First-principles data

## amorphous oxide with a metal composition of In:Ga:Zn = 1:3:2, O atom (bonded to 1 In and 2 Zn; 2.82 Å from the defect) at interstitial H (charge -1; as a hydroxyl; nearest metals Zn at 2.6 Å, In at 2.6 Å, In at 2.7 Å, Ga at 3.0 Å and Ga at 3.1 Å)
r2SCAN meta-GGA results
remark: such values missed their lab check; a learned potential made the glass; metals trap two of the electrons, and in HSE06 such forms are almost never as stable as charge +1
nuclear quadrupole coupling constant C_Q of ¹⁷O: 5.82 MHz
asymmetry parameter of the nuclear quadrupole interaction: 0.07

## amorphous oxide with a metal composition of In:Ga:Zn = 2:2:1, O atom (bonded to 3 In; to 2 In and 1 Zn without the defect; 3.79 Å from the defect) at interstitial H (charge -1; as a hydroxyl; nearest metals Ga at 2.4 Å, Zn at 2.4 Å, Ga at 2.6 Å, In at 2.8 Å and Zn at 2.9 Å)
r2SCAN meta-GGA results
remark: such values missed their lab check; a learned potential made the glass; it may ionize in a larger cell; metals trap two of the electrons, and in HSE06 such forms are almost never as stable as charge +1
nuclear quadrupole coupling constant C_Q of ¹⁷O: 4.86 MHz
asymmetry parameter of the nuclear quadrupole interaction: 0.41

## amorphous In-Ga-Zn oxide (In:Ga:Zn = 2:1:3), O atom (bonded to 2 In and 2 Zn; 2.83 Å from the defect) at an O vacancy holding one H (charge -1; as H on metal; the missing O was bonded to 1 In, 1 Ga and 2 Zn; nearest metals In at 1.9 Å, Ga at 1.9 Å, Zn at 2.4 Å, Zn at 2.4 Å and Zn at 3.4 Å)
HSE06 on r2SCAN geometries results
remark: such values missed their lab check; a learned potential made the glass; it may ionize in a larger cell; metals trap two of the electrons, and in HSE06 such forms are almost never as stable as charge +1
nuclear quadrupole coupling constant C_Q of ¹⁷O: 4.83 MHz

## amorphous InGaZnO4 of low density (5.24 g/cm³), O atom (bonded to 1 In, 1 Ga and 1 Zn; 2.85 Å from the defect) at an O vacancy holding one H (charge +1; as H on metal; the missing O was bonded to 1 In, 1 Ga and 1 Zn; nearest metals Ga at 1.6 Å, Zn at 2.1 Å, In at 2.5 Å, Zn at 3.0 Å and In at 3.6 Å)
r2SCAN meta-GGA results
remark: such values missed their lab check; a learned potential made the glass
nuclear quadrupole coupling constant C_Q of ¹⁷O: 5.46 MHz
asymmetry parameter of the nuclear quadrupole interaction: 0.33